{"compound": "In4PAsSb2", "space_group": "R3m", "method": "PET-OMat-S (machine-learned potential)", "K0 [GPa]": 42}
{"compound": "pyrite-type ruthenium disulfide", "space_group": "Pa-3", "method": "DFT (PBE)", "K0 [GPa]": 173}
{"compound": "Hf3TiN2", "space_group": "Amm2", "system": "+2.4% uniaxial strain along [001], other dimensions held", "method": "DFT (PBE)", "DOS within ~0.2 eV of EF [states/eV per atom]": 0.446, "strain energy per atom [meV atom⁻¹]": 8.553, "uniaxial stress (tension positive) [GPa]": 7.398}
{"compound": "PtNiGeSi", "space_group": "P21", "system": "biaxial ε∥ = +2%, (100) plane", "method": "DFT (PBEsol)", "unit-cell edge length a [angstrom]": 4.806, "b-axis lattice constant [angstrom]": 4.636, "c-axis length [angstrom]": 5.120, "density [g/cm³]": 10.50, "average nearest-neighbour interatomic distance [angstrom]": 2.407, "shortest Ge nearest-neighbour distance [angstrom]": 2.440}
{"compound": "InCu3O2", "space_group": "P2", "method": "PET-MAD-S 1.6 (machine-learned potential)", "average volume per atom [Å^3/atom]": 15.2}
{"compound": "Ga3B3N5As", "space_group": "P3m1", "system": "biaxial ε∥ = -2.4%, (0001) plane", "method": "PBE+D3(BJ)", "remark": "doubtful", "DOS within ~0.4 eV of EF [states/eV per atom]": 0.116}
{"compound": "MgZn3O4", "space_group": "R3m", "system": "+1% strain applied along the [1-100] axis", "method": "rigid-ion Morse (force field)", "strain energy per atom [meV atom⁻¹]": 0.360, "uniaxial stress (tension positive) [GPa]": 1.004}
{"compound": "MgCdSn2O6", "space_group": "R3", "system": "+4.5% strain applied along the [0001] axis", "method": "PET-OMAD-S+D3(BJ) (machine-learned potential)", "strain energy per atom [meV atom⁻¹]": 10.98, "uniaxial stress (tension positive) [GPa]": 6.406}
{"compound": "GeSiO4", "space_group": "Fmmm", "system": "P = 4 GPa", "method": "DFT (LDA)", "calculated smallest valence-to-conduction band gap at the same k-point [eV]": 4.363}
{"compound": "TaNb3N4", "space_group": "P-6m2", "system": "biaxial ε∥ = +1.5%, (10-10) plane", "method": "DFT (PBE)", "DOS within ~0.2 eV of EF [states/eV per atom]": 0.191}
{"compound": "MgZnSe2", "space_group": "P3m1", "method": "DFT (r2SCAN)", "formation energy from the elements [eV atom⁻¹]": -1.14}
{"compound": "Sn3GeSi2N8", "space_group": "Pm", "system": "-1% uniaxial strain along [001]", "method": "PBEsol+D3", "electron band mass [m₀]": 0.24}